At the LDA level, trigonal InSbNAs (P3m1, No. 156) shows an E_f of 0.24 eV/atom.

At the MACE-MPA-0 (machine-learned potential) level, tetragonal PbTiSr₂O₆ (P4/mmm, No. 123) shows a bulk modulus B of 136 GPa.

According to LDA, hexagonal NbZrN₂ (P-6m2, No. 187) ((0001) biaxial strain, ε∥ = +3%, ε⊥ = 0) has a DOS within ~0.2 eV of EF of 0.458 states/eV per atom, a Fermi velocity averaged over the Fermi surface of 4.080 10⁵ m/s, a strain energy of 42.38 meV per atom and a mean in-plane stress (negative in compression) of 19.75 GPa.

At the PBE level, rhombohedral Sr₂OS (R-3m, No. 166) shows an average electron effective mass of 0.47 m_0.

At the PBE level, HfSiC2 (P3m1) shows an E_f of -0.13 eV/atom.

According to r²SCAN, rhombohedral VTi₃C₂N₂ (R3m, No. 160) (under biaxial strain of -1.5% in the (0001) plane) has a DOS within ~0.2 eV of EF of 0.395 states/eV per atom, a strain energy of 8.783 meV per atom and a mean in-plane stress (negative in compression) of -9.633 GPa.

At the PBE+D3(BJ) level, trigonal ZrHf₂S₆ (P-3m1, No. 164) (+4.5% shear, axes [11-20] and [1-100]) shows an average electron effective mass of 0.52 m_0.

At the vdW-DF-cx level, CsAu3O2 (P-3m1) (remark: doubtful: it relaxed to a cell whose proportions differ from the given one's by over 8%) shows an average electron effective mass of 0.67 m_0.

According to PBEsol, TiCo6Ge3Si3 (P3m1) (-3% biaxial strain in the (0001) plane, other dimensions held) has a total magnetic moment per atom of 0.03 μB per atom.

According to PBE, monoclinic CrTiNb₂N₄ (P2/m, No. 10) has an E_f of -0.99 eV/atom.

At the HSE06 level, Sr2ZrRuO6 (P4/mmm) (started as P4mm) shows a calculated band gap Eg of 0.00 eV.

At the r²SCAN level, monoclinic Al₃As₂Sb (Cm, No. 8) (under biaxial strain of +3% in the (001) plane) shows a lattice constant a of 14.09 Å, a lattice parameter b of 4.259 Å, a unit-cell parameter c of 11.44 Å, a theoretical density of 3.774 g/cm³, an average distance from each atom to its closest neighbor of 2.517 Å and a shortest Sb–X distance (X in the first shell) of 2.654 Å.